First-principles data

We ran hybrid DFT (HSE06) on AlRu2P (space group P2_1) (temperature: 300) and found that its HSE06 BTE lattice thermal conductivity κ_L in the best-conducting direction at 300 K is 16.12 W m-1 K-1, its mean phonon thermal conductivity κ_ph at 300 K for isotopically pure material (Boltzmann transport, HSE06) is 15.68 W m-1 K-1, its relative contribution of four-phonon processes to the scattering of heat-carrying modes at 300 K, from the Boltzmann transport equation with HSE06 is 2.3 %, its phonon MFP at 50% of cumulative κ_L at 300 K from the HSE06 Boltzmann transport equation is 80.0 nm, its κ_L along a at 300 K (HSE06, BTE) is 15.62 W m-1 K-1 and its HSE06 phonon thermal conductivity in the b direction at 300 K from Boltzmann transport theory is 16.12 W m-1 K-1.